At the rev-vdW-DF2 level, HF* → F* + H* on F-precovered Ru(0001) (11.8 F atoms/nm²) (1.02 nm² cell) (remark: this method missed its lab check on clean surfaces' barriers; an adsorbed state may be short-lived) shows an activation barrier from the adsorbed reactant of 1.72 eV.
According to HSE06, $\mathrm{Ca_{As}}$ in monoclinic As$_{2}$Se$_{3}$ (arsenic triselenide) (#12) (on the 4i site with 6 Se neighbours at a mean 2.68 Å) (remark: a further charge may be stable; this method missed its lab check) has a highest stable charge of 0.00 e and a lowest stable charge of -1 e.
At the PBEsol ΔSCF on r2SCAN+rVV10 geometries level, a surface O atom (bonded to 2 Ti, and to Cl of the adsorbate; 0.9 Å below the adsorbate-free surface's top heavy atom) beside intact adsorbed ClF3 on surface-hydroxylated anatase TiO$_{2}$(001) (4.7 OH_t/nm²) (coverage 0.78 per nm²) (remark: its lab check passed, but had no case like this; the real surface's full reconstruction is left out; partly dissociated, with a bond stretched by over 18%) shows a core-level O 1s binding energy (from the vacuum level of the adsorbate-free surface, calibrated to one measured line) of 536.95 eV and a core-level O 1s binding-energy shift (relative to the substrate's own line) of 1.26 eV.
At the RPBE level, GB diffusion of Cu in the Σ5 (310)[001] symmetric tilt GB of fcc Rh (remark: the same calculation in r2SCAN missed its lab check; may depend on the cell's width) shows a migration barrier of the Cu interstitial or interstitialcy (along [001]) of 1.41 eV and a migration barrier of the Cu interstitial or interstitialcy (along [1-30]) of 0.83 eV.
According to PBEsol on r2SCAN geometries, one impact of a neutral 25 eV Ar atom on α-cristobalite SiO2(101) with 4.9 Cl per nm² (incident along the normal, on a line that passes 1.52 Å from Cl 1.5 Å above the top and 1.48 Å from Si 0.5 Å below the top, slab at 0 K) (remark: not checked against measurements; one trajectory, not a mean) has a lasting energy change (of the relaxed slab holding the Ar and whatever left it, at rest, over the untouched slab and the free projectile) of 1.71 eV.
According to r2SCAN+rVV10, a gain peak (mostly the C-C stretch of C bonded to three C and Ru) in the infrared difference spectrum (after less before, reacting groups only, field normal to the surface, 20 cm-1 line width) of the step Ru(dmbd)(CO)3 → Ru(dmbd)(CO)2* + CO* (dmbd = 2,3-dimethylbutadiene) on bare Mo(110) (1.1 nm² cell) (remark: not checked against measurements; the product may have lower forms) has an infrared intensity gained (per cell, as that of one line of the same height) of 5.9 km/mol.
At the LAK on r2SCAN geometries level, an O atom (bonded to 1 In, 1 Ga and 2 Zn; 3.53 Å from the defect) at interstitial H (charge -1; as H on metal; nearest metals Zn at 1.6 Å, Zn at 1.7 Å, Ga at 3.0 Å, Ga at 3.1 Å and Zn at 3.6 Å) in amorphous In-Ga-Zn oxide (In:Ga:Zn = 1:1:4) (remark: such values missed their lab check; a learned potential made the glass; usually not the lowest form at this charge) shows a quadrupole coupling C_Q of ¹⁷O of 3.28 MHz.
At the rev-vdW-DF2 level, CH$_{3}$F adsorbed on Al/Cu-terminated η2-CuAl (001) (b < c < a axis convention) shows a zero-point energy change on adsorption of 0.03 eV, a net Bader charge on the adsorbate of -0.10 e, a work function change on adsorption (one adsorbate per 1.23 nm²) of -0.61 eV and a highest harmonic wavenumber of the adsorbate of 3087 cm-1.
At the PBEsol ΔSCF on r2SCAN+rVV10 geometries level, a Cl atom (bonded to Ta, and to Hf of the surface; Cl-Ta 2.48 Å, Cl-surface Hf 2.62 Å) of intact adsorbed TaCl5 on hydroxylated monoclinic HfO2(-111), with 2.3 terminal OH and 2.3 bridging OH per nm² (coverage 0.76 per nm²) (remark: not checked against measurements; a bond of the surface opens) shows a core-level Cl 2p3/2 binding-energy shift (relative to Cl bonded to Ta in gaseous TaCl5, a mean over 5 such atoms) of -1.75 eV.
At the HSE06 on r2SCAN+rVV10 geometries level, antipolar Pbca-Hf$_{0.5}$Zr$_{0.5}$O$_{2}$ with 12.5% of the host cations replaced by titanium (clamped to the polar phase's (001) plane at +2% biaxial strain, in its own lowest orientation, one quasi-random Hf14Zr14Ti4O64 cell) (remark: not checked against measurements) shows a calculated band gap (counting any defect levels) of 4.51 eV.
At the r²SCAN level, an O atom (bonded to 3 In and 1 Ga; 3.78 Å from the defect) at interstitial H (charge -1; as a hydroxyl; nearest metals Zn at 2.5 Å, In at 2.6 Å, In at 2.8 Å, In at 2.9 Å and In at 3.3 Å) in amorphous indium gallium zinc oxide with an atomic ratio of In:Ga:Zn = 10:1:1 (remark: not checked against measurements; a learned potential made the glass; it may ionize in a larger cell; metals trap two of the electrons, and in HSE06 such forms are almost never as stable as charge +1; without the cell's charged background, about 0.2 eV higher per unit of positive charge; with the core hole its sign may differ) shows an initial-state O 1s binding-energy shift (relative to its element's mean in the defect-free film) of 0.64 eV and an initial-state O 1s binding-energy shift (relative to the same atom without the defect) of 0.58 eV.
According to r2SCAN on HSE06 geometries, $\mathrm{Zr_{Ga}}$ in zinc-blende gallium phosphide (#216) (charge -1, spin 1, about Td symmetry, nucleus: P with 3 Ga at 2.33 to 2.34 Å and 1 Zr at 2.51 Å, 2.51 Å from the atom with the most spin, mean of 4 alike) (remark: the isotropic part lacks core polarization) has an isotropic ³¹P hyperfine coupling a of -42.2 MHz and an axial ³¹P hyperfine coupling b (A∥ = a + 2b) of -0.88 MHz.